First-principles data

r2SCAN run on YO2 (No. 12), same cell size and shape as LuO2 finished: mean distance to the nearest neighbour = 1.957 Å, mean distance from the Y site to its 7 nearest neighbours = 2.278 Å
HSE06 run on Nb2Mo3 (No. 166) finished: lowest optical phonon at the zone centre (negative if imaginary) = 203.7 cm⁻¹